DFT results

Calculations on the (10-10) surface of URuGa (P-62m) (17.4-Å-thick slab) with MACE-MPA-0 (machine-learned potential) yield a specific surface energy of 1.60 J/m^2.
With WC, we obtain for the (100) surface of Ti3Ge2 (P4/mbm) (13.5-Å-thick slab) (remark: doubtful: it includes the strain energy of another functional's geometry) a specific surface energy of 2.51 J/m^2.
With vdW-DF-cx, we obtain for the (111) surface of MnIr3 (Pm-3m) (6.5-Å-thick slab) (remark: doubtful: it includes the strain energy of another functional's geometry) a specific surface energy of 3.27 J/m^2.
Calculations on the (110) surface of NiAu4 (I4/m) (8.9-Å-thick slab) with AM05 yield a specific surface energy of 1.58 J/m^2.
With PET-MAD-S 1.6 (machine-learned potential), we obtain for the (10-10) surface of Y3RuAl3Sn2 (P-62m) (18.6-Å-thick slab) a specific surface energy of 1.24 J/m^2.
Calculations on the (010) surface of K3LaF6 (C2/m) (13.3 Å film) with PBEsol yield a specific surface energy of 0.23 J/m^2.
With PBEsol, we obtain for the (11-20) surface of In3AlN4 (R-3m) (8.0 Å film) a specific surface energy of 1.74 J/m^2.
Calculations on the (110) surface of Au2Zn2Al (Cmc21) (12.5-Å-thick slab) with PET-OMat-S (machine-learned potential) (remark: doubtful: the cells may differ in a second way, such as a distortion that only some of them made, so their differences needn't come from the stated change) yield a specific surface energy of 0.91 J/m^2.
Calculations on the (010) surface of BeHg4Te5 (Cm) (8.9-Å-thick slab) with PET-MAD-S 1.6 (machine-learned potential) yield a specific surface energy of 0.19 J/m^2.
With TPSS, we obtain for the (010) surface of Ca2PF (Pmmn) (10.6 Å film) (remark: doubtful: it includes the strain energy of another functional's geometry) a specific surface energy of 0.80 J/m^2.
With r2SCAN, we obtain for the (100) surface of Sr3PdP4 (Immm) (11.5-Å-thick slab) a specific surface energy of 1.05 J/m^2.
Calculations on the (10-10) surface of ZrRhAs (P-62m) (11.5-Å-thick slab) with r2SCAN (remark: doubtful: the cell's symmetry or starting geometry may have kept it from a lower structure) yield a specific surface energy of 2.00 J/m^2.
With HSE06, we obtain for the (010) surface of Cd5S3SeTe (Imm2) (8.5-Å-thick slab) a specific surface energy of 0.31 J/m^2.
Calculations on the (110) surface of Ta3Pt4 (I4/mmm) (4.7-Å-thick slab) with HSE06 (remark: doubtful: it includes the strain energy of another functional's geometry) yield a specific surface energy of 2.04 J/m^2.
Calculations on the (110) surface of CaIrGaSn (Cmc21) (11.8 Å film) with r2SCAN+SOC (remark: doubtful: it includes the strain energy of another functional's geometry) yield a specific surface energy of 1.20 J/m^2.
With HSE06, we obtain for the (001) surface of Ba5Sb4 (Cmce) (4.5 Å film) a specific surface energy of 0.43 J/m^2.